DFT results

| formula | system | functional | remark | interaction energy ΔE_int at 0.9 Å [eV] | interaction energy ΔE_int at 1 Å [eV] | interaction energy ΔE_int at 1.1 Å [eV] | interaction energy ΔE_int at 1.2 Å [eV] | interaction energy ΔE_int at 1.3 Å [eV] | interaction energy ΔE_int at 1.4 Å [eV] |
|---|---|---|---|---|---|---|---|---|---|
| fluorine–iron neutral-atom pair in isolation | lowest state found, referenced to the free atoms | scalar-relativistic PBE0 | not checked against measurements | 48.28 | 28.25 | 14.84 | 6.325 | 1.228 | -1.727 |